Calculated properties

Compound  Symmetry  Case  Theory  Remark  Result
BaMoO4  I41/amd, no. 141  -  PET-MAD-S 1.6 (machine-learned potential)  -  G_Hill 19.62 GPa; Young's modulus E in the Hill approximation 52.87 GPa; elastic constant C11 103.0 GPa; elastic constant C12 25.70 GPa; elastic constant C13 33.50 GPa; elastic constant C33 135.1 GPa
CdMoF6  R-3, no. 148  biaxially strained by -1.6% in the (0001) plane  PBEsol0  -  magnetic moment 0.25 μ_B/atom
Mg2Co5O7  Imm2, no. 44  -  PET-OMat-S (machine-learned potential)  -  compression modulus 120 GPa
Sc3BiTe5Se  P21/m, no. 11  -  MACE-MPA-0 (machine-learned potential)  -  volume 31.2 Å³/atom
C4H16Cl4FeN2  P21/c, no. 14  external pressure of 1.5 GPa  r2SCAN+rVV10  -  max. atomic spin moment ms 3.467 Bohr magnetons
HfZrSbAs  P-3m1, no. 164  -  HSE06  doubtful: it includes the strain energy of another functional's geometry  ΔE vs. P-6m2 order 1.377 meV per atom
MgBe3Se4  P-43m, no. 215  -  PBEsol  -  hole effective mass (harmonic mean over directions) 0.429 m₀
C28H15N5  P-1, no. 2  external pressure of 2 GPa  SCC-DFTB+LJ (tight binding)  -  theoretical Eg (direct) 0.233 eV
Y3AuIn5  P-62m, no. 189  -  PBEsol  without LO-TO splitting  highest phonon wavenumber at q = 0 (without LO–TO splitting) 168 cm-1
C3H5NS2  P-1  -  PBE0  -  theoretical Eg (direct) 4.759 eV
Co2CuAl4  R-3m, no. 166  -  PBEsol  -  elastic constant C33 258.1 GPa; elastic constant C44 77.46 GPa; Poisson's ratio from the Hill-averaged bulk and shear moduli 0.256; polycrystalline longitudinal sound velocity 7.004 km/s; transverse elastic wave velocity in the polycrystal 4.012 km/s; θD from elastic constants 565.6 K
Ca3MgC4N8  R-3m, no. 166  -  LDA  -  volume 13.0 Å³/atom